Computed values

We ran r2SCAN+rVV10 on RhZrTe4 (space group C2/m, No. 12) and found that its formation energy is -0.7 eV per atom. When AlTiSe3 (space group P21/m, No. 11) is calculated with r2SCAN+U+rVV10, the formation energy is -1.1 eV per atom.